First-principles data

crystal & case & functional & remark & standard free energy change ΔG° at 25 °C [kJ/mol] \\
\hline
aqueous conversion of [Ce(H2O)8]³⁺ (square antiprismatic, doublet) to [Ce(H2O)7]³⁺ (capped octahedral, doublet) & balanced with H2O(l) & ωB97M-V/SMD//B3LYP-D4 with no outer waters & not checked against measurements & 10.2 \\
aqueous conversion of [Sc(OH)(H2O)5]²⁺ (octahedral, singlet) to [Sc(OH)(H2O)7]²⁺ (dodecahedral, singlet) & balanced with H2O(l) & r²SCAN-D4/SMD//B3LYP-D4 with no outer waters & not checked against measurements & 21.8 \\
aqueous conversion of [WO(H2PO4)2(OH)2(H2O)] (distorted octahedral, singlet, ligand bound by 2 phosphoryl O, protonated at phosphoryl O ×4) to [WO2(H2PO4)(H3PO4)(OH)(H2O)] (octahedral, singlet, ligand bound by 2 phosphoryl O, protonated at phosphoryl O ×5) & balanced by liquid water; ligand, in any protonation state: phosphate & LC-ωPBE-D3(BJ)/SMD//B3LYP-D4 with no outer waters & not checked against measurements & -2.2 \\
aqueous conversion of [TiO(H3SiO4)2(H2O)3] (distorted octahedral, singlet, ligand bound by 2 O, protonated at O ×6) to [Ti(H3SiO4)2(OH)2(H2O)] (trigonal bipyramidal, singlet, ligand bound by 2 O, protonated at O ×6) & balanced by liquid water; ligand, in any protonation state: silicate & LC-ωPBE-D3(BJ)/SMD//B3LYP-D4 with no outer waters & not checked against measurements & -13.1 \\
aqueous conversion of [Sr(H2O)9]²⁺ (tricapped trigonal prismatic, singlet) to [Sr(H2O)7]²⁺ (capped trigonal prismatic, singlet) & balanced with H2O(l) & r²SCAN-D4/SMD//B3LYP-D4 with no outer waters & not checked against measurements & 3.9 \\
aqueous conversion of [Cr(HO2)3(H2O)3] (octahedral, quartet, ligand bound by 3 O, protonated at O ×3) to [Cr(HO2)3(H2O)2] (octahedral, quartet, ligand bound by 3 O and 1 OH, protonated at O ×2 and coordinated O) & balanced by liquid water; ligand, in any protonation state: peroxide & ωB97M-V/SMD//B3LYP-D4 with no outer waters & not checked against measurements & 17.6 \\
aqueous conversion of [Zn(C2H6O2)(H2O)4]²⁺ (octahedral, singlet, ligand bound by 2 alcohol OH, protonated at coordinated alcohol O ×2) to [Zn(C2H6O2)(H2O)5]²⁺ (octahedral, singlet, ligand bound by 1 alcohol OH, protonated at alcohol O and coordinated alcohol O) & balanced by liquid water; ligand, in any protonation state: ethylene glycol & ωB97M-V/SMD//B3LYP-D4 with 12 explicit outer waters and a learned potential's vibrations & not checked against measurements; unsure by about 10 kJ/mol & 8.0 \\
aqueous conversion of [Cu(C7H6N2)(OH)(H2O)3]⁺ (square pyramidal, doublet, ligand bound by 1 ring N, protonated at ring N) to [Cu(C7H6N2)(OH)(H2O)3]⁺ (trigonal bipyramidal, doublet, ligand bound by 1 ring N, protonated at ring N) & ligand, in any protonation state: benzimidazole & ωB97M-V/SMD//B3LYP-D4 with 12 explicit outer waters and a learned potential's vibrations & not checked against measurements; unsure by about 10 kJ/mol & 2.0 \\
aqueous conversion of [Pb(C3H4N2)(H2O)3]²⁺ (distorted seesaw, singlet, ligand bound by 1 ring N, protonated at ring N) to [Pb(C3H4N2)(H2O)5]²⁺ (pentagonal pyramidal, singlet, ligand bound by 1 ring N, protonated at ring N) & balanced by liquid water; ligand, in any protonation state: imidazole & LC-ωPBE-D3(BJ)/SMD//B3LYP-D4 with no outer waters & not checked against measurements & 21.2 \\
aqueous conversion of [WO2(C6H5O3)(OH)(H2O)] (distorted octahedral, singlet, ligand bound by 1 carbonyl O and 1 phenolic O) to [WO2(C6H5O3)(OH)] (trigonal bipyramidal, singlet, ligand bound by 1 carbonyl O and 1 phenolic O) & balanced by liquid water; ligand, in any protonation state: maltolate & ωB97M-V/SMD//B3LYP-D4 with no outer waters & not checked against measurements & 11.0 \\
the aqueous conversion of [Mg(NH2OH)(H2O)5]²⁺ (octahedral, singlet, ligand bound by 1 O on N, protonated at amine N) to [Mg(NH2OH)(H2O)4]²⁺ (trigonal bipyramidal, singlet, ligand bound by 1 O on N, protonated at amine N) & balanced by liquid water; ligand, in any protonation state: hydroxylamine & ωB97M-V/SMD//B3LYP-D4 with no outer waters & not checked against measurements & 14.7 \\
the aqueous conversion of [VO2Cl(H2O)3] (distorted octahedral, singlet) to [VO2Cl(H2O)2] (trigonal bipyramidal, singlet) & balanced by liquid water & PBE0-D3(BJ)/SMD//B3LYP-D4 with no outer waters & not checked against measurements & -1.6 \\
aqueous conversion of [Mg(H2PO4)(H2O)5]⁺ (octahedral, singlet, ligand bound by 1 phosphoryl O, protonated at phosphoryl O ×2) to [Mg(H2PO4)(H2O)4]⁺ (trigonal bipyramidal, singlet, ligand bound by 1 phosphoryl O, protonated at phosphoryl O ×2) & balanced by liquid water; ligand, in any protonation state: phosphate & LC-ωPBE-D3(BJ)/SMD//B3LYP-D4 with no outer waters & not checked against measurements & 9.7 \\
the aqueous conversion of [GeCl2(OH)2(H2O)] (trigonal bipyramidal, singlet) to [GeCl2(OH)2] (tetrahedral, singlet) & balanced by liquid water & r²SCAN-D4/SMD//B3LYP-D4 with no outer waters & not checked against measurements & -14.7 \\
aqueous conversion of [Ba(H3SiO4)(H2O)7]⁺ (dodecahedral, singlet, ligand bound by 1 OH, protonated at O ×2 and coordinated O) to [Ba(H3SiO4)(H2O)8]⁺ (capped square antiprismatic, singlet, ligand bound by 1 OH, protonated at O ×2 and coordinated O) & balanced by liquid water; ligand, in any protonation state: silicate & r²SCAN-D4/SMD//B3LYP-D4 with no outer waters & not checked against measurements & 4.3 \\
the aqueous conversion of [Sb(H2PO4)(OH)2(H2O)2] (roughly square pyramidal, singlet, ligand bound by 1 phosphoryl O, protonated at phosphoryl O ×2) to [Sb(H2PO4)(OH)2] (trigonal pyramidal, singlet, ligand bound by 1 phosphoryl O, protonated at phosphoryl O ×2) & balanced by liquid water; ligand, in any protonation state: phosphate & LC-ωPBE-D3(BJ)/SMD//B3LYP-D4 with no outer waters & not checked against measurements & -10.6 \\
aqueous conversion of [YF(OH)(H2O)6]⁺ (dodecahedral, singlet) to [YF(OH)(H2O)4]⁺ (octahedral, singlet) & balanced with H2O(l) & ωB97M-V/SMD//B3LYP-D4 with no outer waters & not checked against measurements & 0.6 \\
aqueous conversion of [Co(C6H5O)(H2O)5]⁺ (octahedral, quartet, ligand bound by 1 phenolic O) to [Co(C6H5O)(H2O)4]⁺ (trigonal bipyramidal, quartet, ligand bound by 1 phenolic O) & balanced by liquid water; ligand, in any protonation state: phenolate & ωB97M-V/SMD//B3LYP-D4 with no outer waters & not checked against measurements & 13.3 \\
the aqueous conversion of [Co(C3H4N2)2(H2O)4]²⁺ (octahedral, quartet, ligand bound by 2 ring N, protonated at ring N ×2) to [Co(C3H4N2)2(H2O)2]²⁺ (tetrahedral, quartet, ligand bound by 2 ring N, protonated at ring N ×2) & balanced by liquid water; ligand, in any protonation state: imidazole & ωB97M-V/SMD//B3LYP-D4 with no outer waters & not checked against measurements & 24.7 \\
aqueous conversion of [Hf(SO4)(H2O)7]²⁺ (square antiprismatic, singlet, ligand bound by 1 sulfuryl O) to [Hf(SO4)(H2O)6]²⁺ (dodecahedral, singlet, ligand bound by 2 sulfuryl O) & balanced by liquid water; ligand, in any protonation state: sulfate & ωB97M-V/SMD//B3LYP-D4 with 12 explicit outer waters and a learned potential's vibrations & not checked against measurements; unsure by about 10 kJ/mol & 3.0 \\
aqueous conversion of [Cu(NH3)(H2O)2]⁺ (distorted T-shaped, singlet) to [Cu(NH3)(H2O)]⁺ (linear, singlet) & balanced with H2O(l) & r²SCAN-D4/SMD//B3LYP-D4 with no outer waters & not checked against measurements & 0.9 \\
aqueous conversion of [Zn(C2H3O2)(OH)(H2O)3] (trigonal bipyramidal, singlet, ligand bound by 1 carboxyl O) to [Zn(C2H3O2)(OH)(H2O)] (tetrahedral, singlet, ligand bound by 2 carboxyl O) & balanced by liquid water; ligand, in any protonation state: acetate & r²SCAN-D4/SMD//B3LYP-D4 with no outer waters & not checked against measurements & 12.7 \\
aqueous conversion of [Y(C2H5O7P2)(OH)(H2O)6]⁻ (dodecahedral, singlet, ligand bound by 1 phosphoryl O, protonated at alcohol O and phosphoryl O) to [Y(C2H5O7P2)(OH)(H2O)4]⁻ (dodecahedral, singlet, ligand bound by 3 phosphoryl O, protonated at alcohol O and phosphoryl O) & balanced by liquid water; ligand, in any protonation state: 1-hydroxyethane-1,1-diphosphonate & ωB97M-V/SMD//B3LYP-D4 with no outer waters & not checked against measurements & -22.0 \\
the aqueous conversion of [Ti(C2H3O3)(OH)3(H2O)] (distorted octahedral, singlet, ligand bound by 1 alcohol OH and 1 carboxyl O, protonated at coordinated alcohol O) to [Ti(C2H2O3)(OH)2(H2O)2] (octahedral, singlet, ligand bound by 1 alcohol O and 1 carboxyl O) & balanced by liquid water; ligand, in any protonation state: glycolate & r²SCAN-D4/SMD//B3LYP-D4 with no outer waters & not checked against measurements & -10.0 \\
aqueous conversion of [TiO(H3SiO4)(OH)2]⁻ (tetrahedral, singlet, ligand bound by 1 O, protonated at O ×3) to [Ti(H3SiO4)(OH)4(H2O)]⁻ (octahedral, singlet, ligand bound by 1 O, protonated at O ×3) & balanced by liquid water; ligand, in any protonation state: silicate & r²SCAN-D4/SMD//B3LYP-D4 with no outer waters & not checked against measurements & 19.8 \\
aqueous conversion of [In(C3H4N2)(H2O)5]³⁺ (octahedral, singlet, ligand bound by 1 ring N, protonated at ring N) to [In(C3H4N2)(H2O)6]³⁺ (pentagonal bipyramidal, singlet, ligand bound by 1 ring N, protonated at ring N) & balanced by liquid water; ligand, in any protonation state: imidazole & PBE0-D3(BJ)/SMD//B3LYP-D4 with no outer waters & not checked against measurements & 22.9 \\
aqueous conversion of [Ga(C5H7O2)(OH)(H2O)3]⁺ (octahedral, singlet, ligand bound by 2 carbonyl O) to [Ga(C5H7O2)(OH)(H2O)2]⁺ (trigonal bipyramidal, singlet, ligand bound by 2 carbonyl O) & balanced by liquid water; ligand, in any protonation state: acetylacetonate & r²SCAN-D4/SMD//B3LYP-D4 with no outer waters & not checked against measurements & 15.5 \\
the aqueous conversion of [Zr(O2)(H2O)6]²⁺ (distorted dodecahedral, singlet, ligand bound by 2 O) to [Zr(HO2)(OH)(H2O)5]²⁺ (dodecahedral, singlet, ligand bound by 1 O and 1 OH, protonated at coordinated O) & balanced by liquid water; ligand, in any protonation state: peroxide & PBE0-D3(BJ)/SMD//B3LYP-D4 with no outer waters & not checked against measurements & 9.0 \\
aqueous conversion of [Y(C4H4O6)(H2O)5]⁺ (square antiprismatic, singlet, ligand bound by 1 alcohol OH and 2 carboxyl O, protonated at alcohol O and coordinated alcohol O) to [Y(C4H4O6)(H2O)6]⁺ (capped square antiprismatic, singlet, ligand bound by 1 alcohol OH and 2 carboxyl O, protonated at alcohol O and coordinated alcohol O) & balanced by liquid water; ligand, in any protonation state: L-tartrate & ωB97M-V/SMD//B3LYP-D4 with 12 explicit outer waters and a learned potential's vibrations & not checked against measurements; unsure by about 10 kJ/mol & 6.0 \\
aqueous conversion of [TiO(NH3)(H2O)4]²⁺ (octahedral, singlet) to [Ti(NH3)(OH)2(H2O)3]²⁺ (octahedral, singlet) & balanced with H2O(l) & PBE0-D3(BJ)/SMD//B3LYP-D4 with no outer waters & not checked against measurements & 6.0 \\
aqueous conversion of [Bi(NH3)4(H2O)4]³⁺ (distorted dodecahedral, singlet) to [Bi(NH3)4(H2O)3]³⁺ (pentagonal bipyramidal, singlet) & balanced with H2O(l) & ωB97M-V/SMD//B3LYP-D4 with no outer waters & not checked against measurements & -3.0 \\
aqueous conversion of [NbO(C2H4NO2)(OH)2(H2O)] (distorted octahedral, singlet, ligand bound by 1 amine N and 1 carboxyl O) to [NbO(C2H4NO2)(OH)2] (square pyramidal, singlet, ligand bound by 1 amine N and 1 carboxyl O) & balanced by liquid water; ligand, in any protonation state: glycinate & LC-ωPBE-D3(BJ)/SMD//B3LYP-D4 with no outer waters & not checked against measurements & 7.9 \\